First-principles data

When the reaction BH2F* → BHF* + H* on Mo(110) is calculated with rev-vdW-DF2, the B-H bond length in the transition state (breaking bond) is 1.64 angstrom, the ν‡ (magnitude of the imaginary frequency, fixed slab) is 251 cm-1 and the net Bader charge of the adsorbate at the transition state is -0.82 e.